Within MS0, Ti3CN2 in I4/mmm is found to have a ΔHf of -1.54 eV atom⁻¹.